First-principles data

Formula & Space group & System & Theory & Result & observed \\
\hline
Zr$_2$PdIn & P4/mmm & - & r2SCAN & energy of formation -0.5 eV per atom & - \\
Ni$_3$Sb & Pm$\bar{3}$m & - & HSE06 & density of states within about 0.2 eV of the Fermi level 0.636 states/eV per atom; mean Fermi velocity 4.119 10⁵ m/s & - \\
2H-SiC & - & - & PBEsol & static permittivity 11 & SiC (phase not stated): static permittivity = 10 (at high frequency) \\
Mg$_2$NbPd$_3$ & P4/mmm & +2% (100) biaxial strain, out-of-plane dimension fixed & r2SCAN & mean distance to the nearest neighbour 2.790 Å; shortest distance from Mg to its first shell of neighbours 2.770 Å; longest distance from Mg to its first shell of neighbours 3.003 Å & - \\